First-principles data

Ru(10-10) [P63/mmc] on top of HoTe(100) [Fm-3m] / r2SCAN+rVV10 / work of separation: 3.11 J/m² / shortest distance across: 2.69 Å / contact potential: 1.59 eV
YGa2(11-20) [P6/mmm] on top of ZrTe5(010) [Cmcm] / r2SCAN+rVV10 / work of separation: 0.76 J/m² / shortest distance across: 2.67 Å / contact potential: -0.31 eV
ThRh3(100) [Pm-3m] on top of MoSi2(001) [I4/mmm] / r2SCAN+rVV10 / work of separation: 5.40 J/m² / shortest distance across: 2.22 Å / contact potential: 0.18 eV
Ti2O3(0001) [R-3c] on top of InSe(0001) [P63/mmc] / r2SCAN+rVV10 (remark: this method failed a lab check: work of separation) / work of separation: 0.41 J/m²
SrO2(001) [I4/mmm] on top of AlGaN2(010) [Pmc21] [wurtzite (10-10)] / r2SCAN+rVV10 / work of separation: 0.94 J/m² / shortest distance across: 1.99 Å / interface dipole: -1.69 eV
BN(0001) [P63/mmc] on top of AlP(110) [F-43m] / r2SCAN+rVV10 / work of separation: 0.26 J/m² / shortest distance across: 3.40 Å / interface dipole: -0.25 eV
YMg(110) [Pm-3m] on top of AlGaN2(100) [Pmc21] [wurtzite (11-20)] / r2SCAN+rVV10 (remark: this method failed a lab check: work of separation) / work of separation: 2.46 J/m²
Sc3InN(100) [Pm-3m] on top of TiAlN2(001) [P4/mmm] [rock salt (100)] / r2SCAN+rVV10 / work of separation: 1.60 J/m² / shortest distance across: 2.51 Å / contact potential: 1.98 eV
YSi(010) [Cmcm] on top of Ba2Bi2O5(10-1) [P21/c] / r2SCAN+rVV10 (remark: this method failed a lab check: work of separation) / work of separation: 2.17 J/m²
MoO2(100) [P42/mnm] on top of PbS(111) [Fm-3m] / r2SCAN+rVV10 (remark: this method failed a lab check: work of separation) / work of separation: 0.30 J/m²
YB2(10-10) [P6/mmm] on top of Co2Si(100) [Pnma] / r2SCAN+rVV10 / work of separation: 6.05 J/m² / shortest distance across: 1.90 Å / contact potential: 0.83 eV
TiS2(0001) [P-3m1] on top of SrS2(112) [I4/mcm] / r2SCAN+rVV10 / work of separation: 0.57 J/m² / shortest distance across: 2.83 Å / interface dipole: 1.88 eV
AlInN2(100) [Pmc21] [wurtzite (11-20)] on top of WSe2(0001) [P63/mmc] / r2SCAN+rVV10 / work of separation: 0.44 J/m² / shortest distance across: 3.05 Å / interface dipole: 0.26 eV
Zr5Te6(10-10) [P-3m1] on top of Pt3Te4(0001) [R-3m] / r2SCAN+rVV10 / work of separation: 0.61 J/m² / shortest distance across: 2.83 Å / contact potential: -0.52 eV
C2/m Hf2Te(001) on P-62m TaN(10-11) / r2SCAN+rVV10 / work of separation: 1.74 J/m² / shortest distance across: 2.23 Å / contact potential: -0.63 eV
NiO(100) [Fm-3m] on top of Ba2MgWO6(100) [Fm-3m] / r2SCAN+rVV10 / work of separation: 2.19 J/m² / shortest distance across: 2.08 Å / interface dipole: 0.12 eV